At the r2SCAN+U level, MnO (Pa-3) shows a calculated density of 4.89 g/cm3. When MnO (Fm-3m) is measured, the density is 5.39 g/cm³ (single crystal, 298 K). At the r2SCAN+rVV10 level, lithium gallium disulfide (P3$_1$21) shows a calculated density of 3.03 g/cm3 and a crystal binding energy relative to isolated atoms of 3.80 eV atom⁻¹. In experiments on LiGaS2 (Pna21), the density is 2.94 g/cm³ (calculated X-ray density).